DFT results

formula; space group; method; inverse screening length μ [Å⁻¹]
Rb₃TaO₄; #121; a fit to the RPA's screening (on r2SCAN's bands); 1.29